Simulation summary

ωB97X-D3(BJ) predicts that gaseous XeF4⁻ (doublet, anion of: xenon tetrafluoride) has a Hirshfeld charge on the Xe atom of 0.67 e, a least positive Hirshfeld charge on one F atom of -0.52 e, a most positive Hirshfeld charge on one F atom of -0.31 e, a Hirshfeld spin population on the Xe atom of 0.41, a lowest Hirshfeld spin population on one F atom of 0.02 and a highest Hirshfeld spin population on one F atom of 0.28.